Calculated properties

[HSE06] monoclinic hafnium oxide in P2₁/c, Si(Hf)–Sn(Hf) pair, most stable geometry for each charge state (remark: its two charges lie on unlike sites or axes; not checked against measurements): defect level E(0/-2) − Ev, hydrostatic strain with ΔV/V₀ = -1.5% = 4.343 eV, defect level E(0/-2) − Ev, hydrostatic strain with ΔV/V₀ = +1.5% = 4.128 eV, thermodynamic transition level ε(0/-2) relative to the valence band maximum under -2% biaxial strain in the (001) plane = 4.673 eV, thermodynamic transition level ε(0/-2) relative to the valence band maximum under +2% biaxial strain in the (001) plane = 3.874 eV, defect level E(0/-2) − Ev, uniaxially stressed along [100] to -1% strain = 4.359 eV, defect level E(0/-2) − Ev, uniaxially stressed along [100] to +1% strain = 4.090 eV
[HSE06] sapphire (alumina), Taᵢ, most stable geometry for each charge state (remark: the supercell may bias an open shell's anisotropy; not checked against measurements): defect level E(+3/+1) − Ev, hydrostatic strain with ΔV/V₀ = -1.5% = 5.236 eV, defect level E(+3/+1) − Ev, hydrostatic strain with ΔV/V₀ = +1.5% = 5.308 eV, thermodynamic transition level ε(+3/+1) relative to the valence band maximum under -2% biaxial strain in the (001) plane = 5.214 eV, thermodynamic transition level ε(+3/+1) relative to the valence band maximum under +2% biaxial strain in the (001) plane = 5.092 eV, defect level E(+3/+1) − Ev, uniaxially stressed along [100] to -1% strain = 5.262 eV, defect level E(+3/+1) − Ev, uniaxially stressed along [100] to +1% strain = 5.239 eV
[HSE06] cubic diamond (carbon), Al(C)–Mg(C) pair, most stable geometry for each charge state: defect level E(+1/0) − Ev, hydrostatic strain with ΔV/V₀ = -1.5% = 0.808 eV, defect level E(+1/0) − Ev, hydrostatic strain with ΔV/V₀ = +1.5% = 0.848 eV, defect level (+1/0) above Ev with -2% biaxial strain in the (001) plane, in the energetically preferred orientation = 0.559 eV, defect level (+1/0) above Ev with +2% biaxial strain in the (001) plane, in the energetically preferred orientation = 0.567 eV, thermodynamic transition level (+1/0) relative to the valence band maximum, uniaxial stress along [110] giving -1% strain, energetically preferred orientation = 0.691 eV, thermodynamic transition level (+1/0) relative to the valence band maximum, uniaxial stress along [110] giving +1% strain, energetically preferred orientation = 0.673 eV
[HSE06] monoclinic zirconia in P2₁/c, C(O)–Mg(Zr) pair, most stable geometry for each charge state (remark: the supercell may bias an open shell's anisotropy; its two charges lie on unlike sites or axes; not checked against measurements): defect level E(+2/0) − Ev, hydrostatic strain with ΔV/V₀ = -1.5% = 3.602 eV, defect level E(+2/0) − Ev, hydrostatic strain with ΔV/V₀ = +1.5% = 3.615 eV, thermodynamic transition level ε(+2/0) relative to the valence band maximum under -2% biaxial strain in the (001) plane = 3.636 eV, thermodynamic transition level ε(+2/0) relative to the valence band maximum under +2% biaxial strain in the (001) plane = 3.622 eV, defect level E(+2/0) − Ev, uniaxially stressed along [100] to -1% strain = 3.628 eV, defect level E(+2/0) − Ev, uniaxially stressed along [100] to +1% strain = 3.568 eV
[HSE06] cubic boron arsenide, Si(B)–V(B) pair, most stable geometry for each charge state (remark: the spin is unsure; not checked against measurements): defect level E(0/-1) − Ev, hydrostatic strain with ΔV/V₀ = -1.5% = 0.768 eV, defect level E(0/-1) − Ev, hydrostatic strain with ΔV/V₀ = +1.5% = 0.780 eV, defect level (0/-1) above Ev with -2% biaxial strain in the (001) plane, in the energetically preferred orientation = 0.764 eV, defect level (0/-1) above Ev with +2% biaxial strain in the (001) plane, in the energetically preferred orientation = 0.584 eV, thermodynamic transition level (0/-1) relative to the valence band maximum, uniaxial stress along [110] giving -1% strain, energetically preferred orientation = 0.667 eV, thermodynamic transition level (0/-1) relative to the valence band maximum, uniaxial stress along [110] giving +1% strain, energetically preferred orientation = 0.727 eV
[HSE06] Si (silicon), Bi(Si)–C(Si) pair, most stable geometry for each charge state: defect level E(+1/0) − Ev, hydrostatic strain with ΔV/V₀ = -1.5% = 0.779 eV, defect level E(+1/0) − Ev, hydrostatic strain with ΔV/V₀ = +1.5% = 0.756 eV, defect level (+1/0) above Ev with -2% biaxial strain in the (001) plane, in the energetically preferred orientation = 0.676 eV, defect level (+1/0) above Ev with +2% biaxial strain in the (001) plane, in the energetically preferred orientation = 0.566 eV, thermodynamic transition level (+1/0) relative to the valence band maximum, uniaxial stress along [110] giving -1% strain, energetically preferred orientation = 0.667 eV, thermodynamic transition level (+1/0) relative to the valence band maximum, uniaxial stress along [110] giving +1% strain, energetically preferred orientation = 0.689 eV
[HSE06] rhombohedral LaAlO3, Al-site Bi, most favourable atomic arrangement for each defect charge (remark: rough, as the host's stress is far from linear; not checked against measurements): defect level E(+2/0) − Ev, hydrostatic strain with ΔV/V₀ = -1.5% = 3.084 eV, defect level E(+2/0) − Ev, hydrostatic strain with ΔV/V₀ = +1.5% = 2.867 eV, thermodynamic transition level ε(+2/0) relative to the valence band maximum under +2% biaxial strain in the (001) plane = 2.548 eV, defect level E(+2/0) − Ev, uniaxially stressed along [100] to -1% strain = 2.956 eV
[HSE06] beta-silicon nitride, Hf(Si)–V(N) pair, most stable geometry for each charge state (remark: the supercell may bias an open shell's anisotropy; not checked against measurements): defect level E(0/-1) − Ev, hydrostatic strain with ΔV/V₀ = -1.5% = 2.988 eV, defect level E(0/-1) − Ev, hydrostatic strain with ΔV/V₀ = +1.5% = 2.883 eV, thermodynamic transition level ε(0/-1) relative to the valence band maximum under -2% biaxial strain in the (001) plane = 3.066 eV, thermodynamic transition level ε(0/-1) relative to the valence band maximum under +2% biaxial strain in the (001) plane = 2.792 eV, thermodynamic transition level (0/-1) relative to the valence band maximum, uniaxial stress along [100] giving -1% strain, energetically preferred orientation = 2.937 eV, thermodynamic transition level (0/-1) relative to the valence band maximum, uniaxial stress along [100] giving +1% strain, energetically preferred orientation = 2.854 eV
[HSE06] InP (indium phosphide), Bi(In), most stable geometry for each charge state: defect level E(+2/+1) − Ev, hydrostatic strain with ΔV/V₀ = -1.5% = 0.290 eV, defect level E(+2/+1) − Ev, hydrostatic strain with ΔV/V₀ = +1.5% = 0.274 eV, thermodynamic transition level ε(+2/+1) relative to the valence band maximum under -2% biaxial strain in the (001) plane = 0.215 eV, thermodynamic transition level ε(+2/+1) relative to the valence band maximum under +2% biaxial strain in the (001) plane = 0.144 eV, defect level E(+2/+1) − Ev, uniaxially stressed along [110] to -1% strain = 0.231 eV, defect level E(+2/+1) − Ev, uniaxially stressed along [110] to +1% strain = 0.245 eV
[HSE06] ZnSe (zinc selenide), Cu(Zn), most stable geometry for each charge state (remark: not checked against measurements): defect level E(0/-1) − Ev, hydrostatic strain with ΔV/V₀ = -1.5% = 0.654 eV, defect level E(0/-1) − Ev, hydrostatic strain with ΔV/V₀ = +1.5% = 0.667 eV, defect level (0/-1) above Ev with -2% biaxial strain in the (001) plane, in the energetically preferred orientation = 0.640 eV, defect level (0/-1) above Ev with +2% biaxial strain in the (001) plane, in the energetically preferred orientation = 0.654 eV, thermodynamic transition level (0/-1) relative to the valence band maximum, uniaxial stress along [110] giving -1% strain, energetically preferred orientation = 0.633 eV, thermodynamic transition level (0/-1) relative to the valence band maximum, uniaxial stress along [110] giving +1% strain, energetically preferred orientation = 0.659 eV
[HSE06] hafnon (hafnium silicate), Ti(Hf)–Hᵢ pair, most stable geometry for each charge state (remark: the supercell may bias an open shell's anisotropy; not checked against measurements): defect level E(+1/0) − Ev, hydrostatic strain with ΔV/V₀ = -1.5% = 3.420 eV, defect level E(+1/0) − Ev, hydrostatic strain with ΔV/V₀ = +1.5% = 3.221 eV, thermodynamic transition level ε(+1/0) relative to the valence band maximum under -2% biaxial strain in the (001) plane = 3.537 eV, thermodynamic transition level ε(+1/0) relative to the valence band maximum under +2% biaxial strain in the (001) plane = 3.123 eV, thermodynamic transition level (+1/0) relative to the valence band maximum, uniaxial stress along [100] giving -1% strain, energetically preferred orientation = 3.390 eV, thermodynamic transition level (+1/0) relative to the valence band maximum, uniaxial stress along [100] giving +1% strain, energetically preferred orientation = 3.293 eV
[HSE06] zinc-blende GaAs in F-43m, Si on As's site next to a vacancy of Ga, in its lowest form at each charge (remark: the pair may not be bound): defect level E(-2/-3) − Ev, hydrostatic strain with ΔV/V₀ = -1.5% = 1.159 eV, defect level E(-2/-3) − Ev, hydrostatic strain with ΔV/V₀ = +1.5% = 1.150 eV, thermodynamic transition level (-2/-3) relative to the valence band maximum, uniaxial stress along [110] giving -1% strain, energetically preferred orientation = 1.119 eV, thermodynamic transition level (-2/-3) relative to the valence band maximum, uniaxial stress along [110] giving +1% strain, energetically preferred orientation = 1.132 eV
[HSE06] Ge (germanium), Ag(Ge), most stable geometry for each charge state (remark: the spin is unsure): defect level E(0/-1) − Ev, hydrostatic strain with ΔV/V₀ = -1.5% = 0.308 eV, defect level E(0/-1) − Ev, hydrostatic strain with ΔV/V₀ = +1.5% = 0.323 eV, thermodynamic transition level (0/-1) relative to the valence band maximum, uniaxial stress along [110] giving -1% strain, energetically preferred orientation = 0.193 eV, thermodynamic transition level (0/-1) relative to the valence band maximum, uniaxial stress along [110] giving +1% strain, energetically preferred orientation = 0.215 eV
[HSE06] bixbyite indium oxide, N(O)–Zn(In) pair, most stable geometry for each charge state (remark: the supercell may bias an open shell's anisotropy; not checked against measurements): defect level E(+4/+3) − Ev, hydrostatic strain with ΔV/V₀ = -1.5% = 0.771 eV, defect level E(+4/+3) − Ev, hydrostatic strain with ΔV/V₀ = +1.5% = 0.947 eV, defect level (+4/+3) above Ev with -2% biaxial strain in the (001) plane, in the energetically preferred orientation = 0.643 eV, defect level (+4/+3) above Ev with +2% biaxial strain in the (001) plane, in the energetically preferred orientation = 0.917 eV, thermodynamic transition level (+4/+3) relative to the valence band maximum, uniaxial stress along [110] giving -1% strain, energetically preferred orientation = 0.823 eV, thermodynamic transition level (+4/+3) relative to the valence band maximum, uniaxial stress along [110] giving +1% strain, energetically preferred orientation = 0.872 eV
[HSE06] hexagonal lanthanum oxide in P-3m1, Sr(La)–V(O) pair, most stable geometry for each charge state (remark: the supercell may bias an open shell's anisotropy; its two charges lie on unlike sites or axes; not checked against measurements): defect level E(+1/0) − Ev, hydrostatic strain with ΔV/V₀ = -1.5% = 3.913 eV, defect level E(+1/0) − Ev, hydrostatic strain with ΔV/V₀ = +1.5% = 3.825 eV, thermodynamic transition level ε(+1/0) relative to the valence band maximum under -2% biaxial strain in the (001) plane = 4.008 eV, thermodynamic transition level ε(+1/0) relative to the valence band maximum under +2% biaxial strain in the (001) plane = 3.702 eV, thermodynamic transition level (+1/0) relative to the valence band maximum, uniaxial stress along [100] giving -1% strain, energetically preferred orientation = 3.847 eV, thermodynamic transition level (+1/0) relative to the valence band maximum, uniaxial stress along [100] giving +1% strain, energetically preferred orientation = 3.836 eV
[HSE06] orthorhombic Si₂N₂O (disilicon dinitride oxide) in Cmc2₁, P(Si)–Hᵢ pair, most stable geometry for each charge state (remark: not checked against measurements): defect level E(0/-2) − Ev, hydrostatic strain with ΔV/V₀ = -1.5% = 5.344 eV, defect level E(0/-2) − Ev, hydrostatic strain with ΔV/V₀ = +1.5% = 5.083 eV, thermodynamic transition level ε(0/-2) relative to the valence band maximum under -2% biaxial strain in the (001) plane = 5.487 eV, thermodynamic transition level ε(0/-2) relative to the valence band maximum under +2% biaxial strain in the (001) plane = 4.974 eV, defect level E(0/-2) − Ev, uniaxially stressed along [100] to -1% strain = 5.244 eV, defect level E(0/-2) − Ev, uniaxially stressed along [100] to +1% strain = 5.167 eV
[HSE06] beta-gallium oxide in C2/m, Ca(Ga)–Liᵢ pair, most stable geometry for each charge state (remark: the supercell may bias an open shell's anisotropy; not checked against measurements): defect level E(+1/0) − Ev, hydrostatic strain with ΔV/V₀ = -1.5% = 0.496 eV, defect level E(+1/0) − Ev, hydrostatic strain with ΔV/V₀ = +1.5% = 0.520 eV, thermodynamic transition level ε(+1/0) relative to the valence band maximum under -2% biaxial strain in the (001) plane = 0.512 eV, thermodynamic transition level ε(+1/0) relative to the valence band maximum under +2% biaxial strain in the (001) plane = 0.424 eV, defect level E(+1/0) − Ev, uniaxially stressed along [100] to -1% strain = 0.501 eV, defect level E(+1/0) − Ev, uniaxially stressed along [100] to +1% strain = 0.504 eV
[HSE06] GaN (gallium nitride), Ge(Ga)–Li(Ga) pair, most stable geometry for each charge state (remark: its two charges lie on unlike sites or axes; not checked against measurements): defect level E(+1/0) − Ev, hydrostatic strain with ΔV/V₀ = -1.5% = 0.236 eV, defect level E(+1/0) − Ev, hydrostatic strain with ΔV/V₀ = +1.5% = 0.288 eV, thermodynamic transition level ε(+1/0) relative to the valence band maximum under -2% biaxial strain in the (001) plane = 0.166 eV, thermodynamic transition level ε(+1/0) relative to the valence band maximum under +2% biaxial strain in the (001) plane = 0.245 eV, thermodynamic transition level (+1/0) relative to the valence band maximum, uniaxial stress along [100] giving -1% strain, energetically preferred orientation = 0.232 eV, thermodynamic transition level (+1/0) relative to the valence band maximum, uniaxial stress along [100] giving +1% strain, energetically preferred orientation = 0.258 eV
[HSE06] alpha-quartz silica in P3₂21, Al(Si)–Al(Si) pair, most stable geometry for each charge state (remark: the supercell may bias an open shell's anisotropy; not checked against measurements): defect level E(0/-1) − Ev, hydrostatic strain with ΔV/V₀ = -1.5% = 1.137 eV, defect level E(0/-1) − Ev, hydrostatic strain with ΔV/V₀ = +1.5% = 1.170 eV, thermodynamic transition level ε(0/-1) relative to the valence band maximum under -2% biaxial strain in the (001) plane = 1.046 eV, thermodynamic transition level ε(0/-1) relative to the valence band maximum under +2% biaxial strain in the (001) plane = 1.238 eV, thermodynamic transition level (0/-1) relative to the valence band maximum, uniaxial stress along [100] giving -1% strain, energetically preferred orientation = 1.159 eV, thermodynamic transition level (0/-1) relative to the valence band maximum, uniaxial stress along [100] giving +1% strain, energetically preferred orientation = 1.180 eV